DFT results

formula & functional & remark & result \\
\hline
amorphous ZrO2-doped SiO2 (6 mol% ZrO2) & r²SCAN+rVV10 & a learned potential made the glass & mean Born charge (O) -1.65 e; mean Born charge (Si) 3.24 e; mean Born charge (Zr) 4.00 e \\
amorphous SiO2-doped SnO2 (21 mol% SiO2) & r²SCAN+rVV10 & a learned potential made the glass & mean Born charge (O) -1.98 e; mean Born charge (Si) 3.43 e; mean Born charge (Sn) 4.11 e \\
a-Hf0.4La0.36Zr0.24O1.21N0.4 & r²SCAN+rVV10 & a learned potential made the glass & mean Born charge (Hf) 4.66 e; mean Born charge (La) 4.27 e; mean Born charge (N) -3.22 e; mean Born charge (O) -2.66 e; mean Born charge (Zr) 4.75 e \\
a-Ta2O5-ZrO2-HfO2-SiO2 (molar ratio 19:36.9:29.8:14.3) & r²SCAN+rVV10 & a learned potential made the glass & mean Born charge (Hf) 5.01 e; mean Born charge (O) -2.37 e; mean Born charge (Si) 3.77 e; mean Born charge (Ta) 5.63 e; mean Born charge (Zr) 5.13 e \\
a-ZnO-SnO2-Al2O3 (molar ratio 62.5:33.3:4.2) & r²SCAN+rVV10 & a learned potential made the glass & mean Born charge (Al) 2.79 e; mean Born charge (O) -2.03 e; mean Born charge (Sn) 3.95 e; mean Born charge (Zn) 2.14 e \\
a-ZnO-In2O3-SnO2-MgO (molar ratio 40.9:13.6:25:20.5) & r²SCAN+rVV10 & a learned potential made the glass & mean Born charge (In) 3.19 e; mean Born charge (Mg) 2.07 e; mean Born charge (O) -2.05 e; mean Born charge (Sn) 3.88 e; mean Born charge (Zn) 2.10 e \\
a-Ta2O5-TeO2 (molar ratio 26.6:73.4) & r²SCAN+rVV10 & a learned potential made the glass & mean Born charge (O) -2.39 e; mean Born charge (Ta) 6.46 e; mean Born charge (Te) 4.33 e \\
a-Si0.53B0.22Ca0.18Y0.07O1.02N0.44 & r²SCAN+rVV10 & a learned potential made the glass & mean Born charge (B) 2.05 e; mean Born charge (Ca) 2.42 e; mean Born charge (N) -2.16 e; mean Born charge (O) -1.85 e; mean Born charge (Si) 3.21 e; mean Born charge (Y) 3.57 e \\
a-In2O3-SnO2 (46 mol% In2O3, balance SnO2) & r²SCAN+rVV10 & a learned potential made the glass & mean Born charge (In) 3.31 e; mean Born charge (O) -2.12 e; mean Born charge (Sn) 4.01 e \\
a-Si0.9Zr0.1O1.45N0.36 & r²SCAN+rVV10 & a learned potential made the glass & mean Born charge (N) -2.09 e; mean Born charge (O) -1.80 e; mean Born charge (Si) 3.26 e; mean Born charge (Zr) 4.31 e \\
a-HfO2-BaO-Sc2O3 (molar ratio 61.5:35.9:2.6) & r²SCAN+rVV10 & a learned potential made the glass & mean Born charge (Ba) 2.77 e; mean Born charge (Hf) 4.61 e; mean Born charge (O) -2.41 e; mean Born charge (Sc) 3.51 e \\
amorphous Nb35Si7Te58 oxide & r²SCAN+rVV10 & a learned potential made the glass & mean Born charge (Nb) 6.33 e; mean Born charge (O) -2.30 e; mean Born charge (Si) 3.98 e; mean Born charge (Te) 4.33 e \\
a-Si0.15B0.1C0.43H0.32 (ρ = 2.327 g/cm³) & r²SCAN+rVV10 & a learned potential made the glass & mean Born charge (B) 1.34 e; mean Born charge (C) -1.15 e; mean Born charge (H) -0.02 e; mean Born charge (Si) 2.44 e \\
a-HfO2-SiO2-Al2O3 (molar ratio 87.2:10.3:2.6) & r²SCAN+rVV10 & a learned potential made the glass & mean Born charge (Al) 3.09 e; mean Born charge (Hf) 4.95 e; mean Born charge (O) -2.39 e; mean Born charge (Si) 3.59 e \\
a-Ge32Se28As20Te20 & r²SCAN+rVV10 & a learned potential made the glass & mean Born charge (As) 0.31 e; mean Born charge (Ge) 2.02 e; mean Born charge (Se) -1.76 e; mean Born charge (Te) -1.17 e \\
a-Ga2O3-In2O3-SnO2-ZnO (molar ratio 22.1:20.7:30:27.1) & r²SCAN+rVV10 & a learned potential made the glass & mean Born charge (Ga) 2.98 e; mean Born charge (In) 3.26 e; mean Born charge (O) -2.07 e; mean Born charge (Sn) 4.01 e; mean Born charge (Zn) 2.18 e \\